First-principles data

| Crystal | Space group | System | Functional | Theoretical energy band gap [eV] |
|---|---|---|---|---|
| Mo2 V3 | R3̄m | at 12 GPa | DFT-HSE06 | 0.00 |
| Ge2 Ni1 | Pnnm | - | DFT-HSE06 | 0.00 |
| Co2 Cr1 Ni2 | C2/m | - | PBEsol+DMFT | 0.00 |
| Al2 Se5 | I4/m | - | DFT-HSE06 | 2.43 |
| Al2 Li1 Sc3 | P4/mmm | - | DFT-HSE06 | 0.00 |
| Ca3 Ga1 Zn2 | P4/mmm | -1% biaxial strain in the (100) plane | HISS | 0.00 |
| NbMoSe3Te | P3m1 | -1% biaxial strain in the (0001) plane | HSE06+D3(BJ) | 0.00 |
| Ca1 La2 Ru1 Y1 | P4/mmm | - | TPSS | 0.00 |